DFT results

[DFT (PBE)] BaCdF4 [R-3m]: volume per atom = 17 A^3/atom
[SevenNet-0 (machine-learned potential)] B2 CoAl [Pm-3m], at 10 GPa (remark: without LO-TO splitting): highest optical phonon frequency at Γ = 295 1/cm